Calculations on the rhombohedral BaPt3 (11-20) surface [R-3m] (4.5 Å thick) with GGA-PBEsol yield a work function of 4.62 eV. With r2SCAN meta-GGA, we obtain for the tetragonal V2Sn (100) surface [I4/mmm] (8.1 Å thick) a work function of 3.79 eV. With DFT-LDA, we obtain for the (10-11) surface of Nb4VSn2 [R-3m] (8.0 Å film) a work function of 3.73 eV. With HSE06 hybrid DFT, we obtain for the tetragonal ScCoNiGe2 (100) surface [I-4m2] (5.7 Å thick) (remark: doubtful) a work function of 4.10 eV.